compound  symmetry  system  theory  Drude plasma energy ħω_p [eV]
Sc5Pt9Si7  P-6  wavelength: 633, thickness: 10  r2SCAN, from the optical spectrum  1.36